{"formula": "mercury (Hg)", "sg": "P6/mmm, no. 191", "case": "+1.6% strain applied along the [0001] axis", "xc": "WC", "average vF [10⁵ m/s]": 10.01}
{"formula": "ordered Si0.5Ge0.5", "sg": "P63/mmc, no. 194", "xc": "optB88-vdW", "average vF [10⁵ m/s]": 11.70, "energy relative to the P-6m2 phase [meV/atom]": 417.7}
{"formula": "ZrPb3", "sg": "I4/mmm", "xc": "GGA-PBEsol", "remark": "doubtful", "average vF [10⁵ m/s]": 4.917, "unscreened plasma energy in the basal plane [eV]": 4.846}
{"formula": "L12 LuAl3", "case": "under biaxial strain of +2% in the (001) plane", "xc": "GGA-PBEsol", "remark": "doubtful", "average vF [10⁵ m/s]": 6.833}